Calculated properties

compound  symmetry  system  method  remark  result
Sr6ZrO8 (strontium zirconium oxide)  No. 225  -  DFT-HSE06  -  computed energy band gap 5.27 eV
ordered Rb0.8K0.2F(1 0 0) slab  No. 139  slab thickness = 5.9 Å  HISS+SOC  -  computed minimum direct energy gap 6.656 eV
CaMn2Bi2 intermetallic  No. 11  (0 1 0) surface, slab thickness = 6.1 Å  DFT-r2SCAN  not the ground state  magnetic moment per atom 1.55 μ_B/atom
Ti5Al2N3 (titanium aluminum nitride)  No. 166  hafnium at the titanium position (HfTi) (site 2 of 3), on 1 of 20 sublattice sites  MS1  doubtful: it includes the strain energy of another functional's geometry  substitution energy E_sub 0.38 eV
ordered Ga0.5Al0.5P0.5Sb0.5  No. 115  neutral phosphorus antisite on the gallium site (PGa), cell size N_atoms = 32  PBEsol+D3(BJ)  -  net magnetic moment of the simulation cell (spin only) 0.026 μ_B; maximum site-projected spin moment 0.003 μ_B
4H(b)-TaSe2  -  palladium at the tantalum position (PdTa) (site 2 of 2), on 1 of 12 sublattice sites  HSE06+D3(BJ)  -  DOS near EF (about ±0.4 eV) 0.464 states/eV per atom
Pd2Si (palladium silicide)  No. 157  tin at the silicon position (SnSi) (site 2 of 2), on 1 of 9 sublattice sites  MS1  -  DOS near EF (about ±0.4 eV) 0.202 states/eV per atom
Ti2NiPd3Si2Ge2  No. 5  -  DFT-r2SCAN  -  ΔEf -0.47 eV atom⁻¹
K2TiBr4I2  No. 12  -  DFT-PBEsol  -  transverse sound velocity vt of the polycrystalline aggregate 0.940 km s⁻¹; Debye temperature (elastic) 98.11 K
W2B (tungsten boride)  No. 140  (1 0 1) surface, slab thickness = 5.4 Å  DFT-r2SCAN  -  nearest-neighbor distance averaged over all atoms 2.295 Å; film thickness measured between the outermost atomic centers 3.815 Å; minimum nearest-neighbour distance 2.277 Å
CdHg2SSe2(1 0 0) slab  No. 36  slab thickness = 12.8 Å  DFT-HSE06  -  valence band maximum below the vacuum level 6.16 eV
ordered Sn0.5Ge0.5Pb3Se4  No. 8  -  r2SCAN+rVV10  -  computed energy band gap 0.33 eV
KLiZnO2 (potassium lithium zinc oxide)  No. 12  (1 1 0) surface, slab thickness = 9.4 Å  DFT-r2SCAN  -  valence band maximum below the vacuum level 3.85 eV
Ti3Pt intermetallic  No. 223  molybdenum at the titanium position (MoTi), on 1 of 24 sublattice sites  DFT-r2SCAN  -  DOS near EF (about ±0.4 eV) 1.082 states/eV per atom
Cu2CdSnTe4 (copper cadmium tin telluride)  No. 121  palladium at the cadmium position (PdCd), on 1 of 4 sublattice sites  DFT-r2SCAN  -  computed energy separation between the highest filled and lowest empty states 0.000 eV
ordered Na0.25Li0.75O  No. 12  -  BLYP+D3  doubtful: it includes the strain energy of another functional's geometry  ΔEf -1.73 eV atom⁻¹